DFT results

Calculations on SnZnLi2SeTe3 (Cm, #8) with optB88-vdW (remark: doubtful: it includes the strain energy of another functional's geometry) yield an energy of formation of -0.63 eV per atom.
With TM, we obtain for NiHfSi2 (Pmn2_1, #31) an energy of formation of -0.71 eV per atom.
With MACE-MPA-0 (machine-learned potential), we obtain for GaAlB2N4 (R3m) an energy of formation of -0.73 eV per atom.
With r²SCAN+rVV10, we obtain for ordered WS1.5Te0.5 (Imm2, #44) an energy of formation of -0.73 eV per atom.
Calculations on NiHfSrAs2 (I-4m2, #119) with DFT-r2SCAN yield an energy of formation of -0.99 eV per atom.
Calculations on AgCu3LuMg (R3m, #160) with r²SCAN-L yield an energy of formation of -0.18 eV per atom.
With DFT-r2SCAN, we obtain for V10TaZr (C2/m, #12) an energy of formation of 0.10 eV per atom.
Calculations on Ni3Ru3WMo2Nb3 (P-1, #2) with DFT-r2SCAN yield an energy of formation of -0.09 eV per atom.
With optB88-vdW, we obtain for InZrMg2 (P4/mmm, #123) an energy of formation of 0.00 eV per atom.
With r²SCAN+D3(BJ)-ATM, we obtain for Hf2Cu3Ga (R-3m) an energy of formation of -0.25 eV per atom.
With LAK, we obtain for MoVGe4 (Cmmm, #65) an energy of formation of -0.01 eV per atom.
With DFT-HSE06, we obtain for ZrVCN (I4_1md, #109) (remark: doubtful: it includes the strain energy of another functional's geometry) an energy of formation of -0.96 eV per atom.
With DFT-r2SCAN, we obtain for Zr3SnCGe3 (P3m1, #156) an energy of formation of 0.24 eV per atom.
As measured, ZnTiO3 (R-3) has a formation enthalpy of -309.1 kcal/mol (298 K). Calculations on ilmenite-type zinc metatitanate (R-3, #148) with vdW-DF-cx (remark: doubtful: it includes the strain energy of another functional's geometry) yield an energy of formation of -2.77 eV per atom.
Calculations on In2GeTe (I-42d) with SG4 yield an energy of formation of -0.05 eV per atom.
Calculations on AuNaS3 (C2/c, #15) with mBEEF yield an energy of formation of -0.45 eV per atom.
Calculations on Nb2CdMgS7 (C2, #5) with PET-OMat-S (machine-learned potential) yield an energy of formation of -0.75 eV per atom.
With r²SCAN+rVV10, we obtain for Al4CS2O2 (Cmc2_1, #36) an energy of formation of -1.64 eV per atom.
With DFT-HSE06, we obtain for HgNa2GeSe4 (I-42m, #121) an energy of formation of -0.69 eV per atom.
Calculations on NiFeRe (P3m1, #156) with DFT-r2SCAN (remark: not the ground state; doubtful) yield an energy of formation of 0.17 eV per atom.
With rev-vdW-DF2, we obtain for Cd4PbTe2Se3 (Cm, #8) (remark: doubtful: it includes the strain energy of another functional's geometry) an energy of formation of -0.42 eV per atom.
With DFT-r2SCAN, we obtain for ordered Sr2SeBr0.5Cl1.5 (Cm, #8) an energy of formation of -2.58 eV per atom.
Calculations on Ti2TaSn (Cmcm) with rev-vdW-DF2 yield an energy of formation of -0.20 eV per atom.
With DFT (LDA), we obtain for AlGaInSb3 (C222_1, #20) (remark: doubtful: it includes the strain energy of another functional's geometry) an energy of formation of -0.14 eV per atom.
Calculations on Y3RuZn2 (P4/mmm) with DFT (LDA) (remark: doubtful: it includes the strain energy of another functional's geometry) yield an energy of formation of -0.36 eV per atom.
Calculations on K3RbSr4Bi4 (I4mm) with MACE-MPA-0 (machine-learned potential) yield an energy of formation of -0.65 eV per atom.
With DFT-r2SCAN, we obtain for Pd3MoTi2Ge3 (Amm2, #38) an energy of formation of -0.51 eV per atom.
With DFT-r2SCAN, we obtain for LaAu2ZnAl (I-4m2) an energy of formation of -0.71 eV per atom.
Calculations on AgHg2AlS4 (I-42m) with DFT-HSE06 yield an energy of formation of -0.57 eV per atom.
With SCAN+rVV10, we obtain for Ge2PN3 (P2_1, #4) (remark: doubtful: it includes the strain energy of another functional's geometry) an energy of formation of 0.27 eV per atom.
With DFT-HSE06, we obtain for ordered K0.5Na0.5LiSe (P4mm, #99) an energy of formation of -1.30 eV per atom.
Calculations on SnTiCu (P6_3mc, #186) with WC (remark: doubtful: it includes the strain energy of another functional's geometry) yield an energy of formation of -0.28 eV per atom.